Computed values

LDA predicts that trigonal NiSiP2 (P3m1) has a density of states within about 0.4 eV of the Fermi energy of 0.375 states/eV per atom.
optB88-vdW predicts that trigonal Co2TaP2 (P-3m1) has a density of states within about 0.4 eV of the Fermi energy of 0.579 states/eV per atom.
HSE03 gives tetragonal Bi4BaO6Cl2 (I4/mmm) a density of states within about 0.4 eV of the Fermi energy of 0.075 states/eV per atom.
TM gives a neutral Mo vacancy (site 4 of 4) in Mo5Cr3N8 (Pmm2) (32-atom cell) a density of states within about 0.4 eV of the Fermi energy of 0.450 states/eV per atom, an electron spin polarization in an energy window around E_F of 20.47 %, a net spin magnetic moment per cell of 7.229 μ_B and a highest spin moment of any atom of 2.085 μ_B.
HISS predicts that tetragonal ReUO6 (P4/mmm) has a density of states within about 0.4 eV of the Fermi energy of 0.267 states/eV per atom.
optB88-vdW predicts that N substituting for C (site 8 of 8) in HfTiC2 (R3m) (12.5% N) has a density of states within about 0.4 eV of the Fermi energy of 0.182 states/eV per atom.
LDA predicts that a Fe dopant on a Ti site in 1T-TiSe2 (substitution level 1/9) has a density of states within about 0.4 eV of the Fermi energy of 0.442 states/eV per atom, an electron spin polarization in an energy window around E_F of -17.82 %, a net spin magnetic moment per cell of 1.319 μ_B and a highest spin moment of any atom of 1.431 μ_B.
vdW-DF-cx gives a Ti dopant on a Nb site in orthorhombic ordered Ta0.75Nb0.25W (Pmmm) (substitution level 1/4) a density of states within about 0.4 eV of the Fermi energy of 0.796 states/eV per atom.
PBEsol gives a neutral Y-on-Sb antisite in YGa2Sb (P4/mmm) (32-atom cell) a density of states within about 0.4 eV of the Fermi energy of 0.451 states/eV per atom.
HSE06 gives Sn substituting for Ge in Rh3Ge2 (P-3m1) (1 in 12) (remark: doubtful) a density of states within about 0.4 eV of the Fermi energy of 0.246 states/eV per atom.
r2SCAN predicts that a neutral P vacancy (site 1 of 3) in tetragonal Ir3MnLa2P4 (P-4m2) (30 atoms per supercell) has a density of states within about 0.4 eV of the Fermi energy of 0.437 states/eV per atom, an electron spin polarization in an energy window around E_F of 6.40 %, a net spin magnetic moment per cell of 10.47 μ_B and a highest spin moment of any atom of 3.633 μ_B.
PBEsol gives a Ga dopant on a Si site in tetragonal Ru2GdSi2 (I4/mmm) (doped with 10% gallium) a density of states within about 0.4 eV of the Fermi energy of 0.565 states/eV per atom, an electron spin polarization in an energy window around E_F of -6.53 %, a net spin magnetic moment per cell of 35.72 μ_B and a highest spin moment of any atom of 7.026 μ_B.
r2SCAN+SOC predicts that hexagonal Ga3Ru2La (P6/mmm) has a density of states within about 0.4 eV of the Fermi energy of 0.752 states/eV per atom.
LDA predicts that trigonal W3TaS7Te (P3m1) has a density of states within about 0.4 eV of the Fermi energy of 0.214 states/eV per atom.
optB88-vdW gives a Pt dopant on a Ni site in trigonal NiCo2PdGe2 (P3m1) (substitution level 1/6) a density of states within about 0.4 eV of the Fermi energy of 0.766 states/eV per atom, an electron spin polarization in an energy window around E_F of -6.42 % and a highest spin moment of any atom of 0.265 μ_B.
PBEsol gives a Ni dopant on a Cu site in tetragonal CuPd4 (I4/mmm) (substitution level 1/5) (remark: doubtful) a density of states within about 0.4 eV of the Fermi energy of 1.470 states/eV per atom.